Simulation summary

compound	system	theory	remark	result
reaction Ir(acac)(CO)2* → Ir(CH3C(O)CHC(CH2)O)(CO)2* + H* on Ir(100)	acac: acetylacetonate	rev-vdW-DF2	this method missed its lab check; it probably has a faster way to split	intrinsic activation energy of the surface step, from the adsorbed reactant 0.59 eV; E_TS − E(gas-phase reactant) -2.88 eV
amorphous indium gallium zinc oxide with an atomic ratio of In:Ga:Zn = 4:1:1	hydroxyl's O at interstitial H (charge +1)	r²SCAN ΔSCF	a learned potential made the glass; without the cell's charged background, about 0.2 eV higher per unit of positive charge; some sites aren't minima in HSE06; some sites include a lasting rearrangement of the glass	O 1s core-level shift (CLS) averaged over the 11 sites with 3 In as bonded neighbours and referenced to the mean O binding energy in the defect-free film 1.65 eV
N-for-O substitution with extra H near the interface of a-SiO2 capping a-InGaZnO4 (model 2)	depth in a-InGaZnO4 = 1.5 Å, relative to interface 1	HSE	one site in one model; includes a wider rearrangement of the stack; a lower state of another sort isn't counted; an unsure charge correction; the passivant doesn't stay bonded at the defect; a nearby site is lower; its depth differs with its charge; not checked against measurements	E_bind (> 0 if bound) relative to interstitial H 5.0 Å into amorphous InGaZnO4, E_F at VBM (a-InGaZnO4) -0.15 eV; H binding energy relative to interstitial H 5.0 Å into a-InGaZnO4, positive if bound, E_F at midgap of a-InGaZnO4 -0.15 eV
amorphous indium gallium zinc oxide with an atomic ratio of In:Ga:Zn = 1:1:4	O atom (bonded to 1 Ga and 3 Zn; 2.83 Å from the defect) at an O vacancy holding one H (charge -1; as H on metal; the missing O was bonded to 1 Ga and 2 Zn; nearest metals Ga at 1.6 Å, Zn at 1.7 Å, Zn at 2.3 Å, Zn at 3.1 Å and Zn at 3.2 Å)	HSE06 on r²SCAN geometries	such values missed their lab check; a learned potential made the glass; metals trap two of the electrons, and in HSE06 such forms are almost never as stable as charge +1	¹⁷O quadrupole coupling C_Q (eQV_zz/h) 2.58 MHz